Calculated properties

Within rev-vdW-DF2, the band of the O-H stretch of weakly hydrogen-bonded OH bonded to Si (the higher in wavenumber of 2 such; one mode per cell) at the reacting site before the step Hf-O-H* + HfCl4 → Hf-O-HfCl3* + HCl (earlier: HfCl4 binds at O-H and loses Cl as HCl, then H2O replaces the grafted group's Cl with OH, releasing HCl (three times)) on α-cristobalite SiO2(101) with 4.9 single silanols per nm² (1.6 nm² cell) (remark: not checked against measurements) is found to have an IR band intensity per simulation cell (electric field along the surface normal) of 14 km/mol.